Sr2LaInTe4 in P2/m, neutral Sr vacancy (site 1 of 2), 32-atom cell by r2SCAN+D3(BJ)-ATM (remark: doubtful: the moment doesn't fit the electron count, so bands are partly filled on this k-mesh) → total magnetic moment per cell 1.001 μB, largest local spin magnetic moment μ_spin 0.137 μB
Ga2Al5As4Sb3 in R3m, #160, neutral Sb vacancy defect (site 3 of 3), 42-atom cell by HSE06 hybrid DFT (remark: doubtful) → total magnetic moment per cell 0.500 μB, largest local spin magnetic moment μ_spin 0.062 μB
Li3Tl2Br5 in C2/m, #12, neutral Br vacancy defect (site 1 of 3), 30-atom cell by r2SCAN+rVV10 → total magnetic moment per cell 1.001 μB, largest local spin magnetic moment μ_spin 0.037 μB
Ge2N2O in Cmc21, #36, In atom occupying a Ge lattice site, 1 in 16 by r2SCAN+D3(BJ) → total magnetic moment per cell 1 μB, largest local spin magnetic moment μ_spin 0.239 μB